Computed values

Calculations on the (10-12) surface of ScOs2 (P63/mmc) with the study of adsorption in BEEF-vdW (on RPBE's structures) yield a BEEF-vdW error estimate for E_ads(O) of 0.25 eV, a BEEF-vdW error estimate for E_ads(N) of 0.17 eV and a BEEF-vdW ensemble uncertainty in the adsorption energy difference between N and O of 0.34 eV.
Calculations on Ag3Ge5P6 (I-43m) (face: (1 1 0)) with a search for surface states (r²SCAN) (remark: may differ on a face or cut of like energy) yield a calculated total in-gap energy width of surface states of 0.66 eV.